Simulation summary

With HSE06, we obtain for oxygen interstitial close to the amorphous HfO2/amorphous SiO2 interface (4.0 Å inside a-SiO2 from interface 1, coordinated by 2 O (q = +2) or 3 Hf (q = -2)) (remark: one site in one model; its depth differs with its charge; this method missed its lab check; includes rebonding) an unrelaxed trap level (+2 → +1, initial-state geometry) above the valence band top of amorphous HfO2 of 5.10 eV, a reorganisation energy released in charge state +1 after vertical charge transition from +2 of 4.28 eV and a mass-weighted distortion ΔQ (+2/+1) of 10.9 amu^½ Å.